According to PBEsol, Al₄GaP₂As₃ (11-20) (space group R3m, no. 160) (4.0 Å film) has a γ_surf of 0.69 J/m².
According to r2SCAN+SOC, InPd₂Mg₃ (110) (space group P4/mmm, no. 123) (6.6 Å film) has a γ_surf of 1.01 J/m².
According to SevenNet-0 (machine-learned potential), PbSr₂ (001) (space group Pnma, no. 62) (10.1 Å film) has a γ_surf of 0.40 J/m².
According to LDA, BiSn₃In (100) (space group P2₁/m, no. 11) (7.7 Å film) (remark: doubtful: it includes the strain energy of another functional's geometry) has a γ_surf of 0.44 J/m².